Computed values

| compound | symmetry | system | theory | remark | result |
|---|---|---|---|---|---|
| In3Al3As4Sb2 | Cm | neutral Sb interstitial, 36-atom cell, from the pure elements | vdW-DF3-opt1 | doubtful: it includes the strain energy of another functional's geometry | formation enthalpy 2.74 eV |
| MgPd₂ | Pnma, #62 | (100)-oriented surface, 10.9 Å thin film | r2SCAN+SOC | doubtful: it includes the strain energy of another functional's geometry | γ_surf 1.52 J m⁻² |
| NbSn2TeS3Se2 | Cm | - | rev-vdW-DF2 | - | density of states within about 0.4 eV of the Fermi energy 0.282 states/eV per atom |
| NbVCu2Ge4 | P4mm | neutral H interstitial, 32-atom cell, from the pure elements | vdW-DF-C09 | doubtful: it includes the strain energy of another functional's geometry | formation enthalpy 0.54 eV |
| Nb₂Ni₃Al | P6₃/mmc, #194 | - | DFT-HSE06 | - | cell volume per atom 13.2 Å³ per atom |
| Heusler NbRu₂Al | - | Mg_Al, 1 in every 8 substituted | DFT (LDA) | doubtful: it includes the strain energy of another functional's geometry | substitution energy 1.49 eV |
| Ag₂ZnGeTe₄ | I4̄, #82 | Si_Ge, 1 in every 4 substituted | DFT-PBEsol | - | substitution energy -0.06 eV |
| Bi₄SnSiO₁₀ | Cm, #8 | - | AM05 | - | calculated band gap E_g 2.35 eV |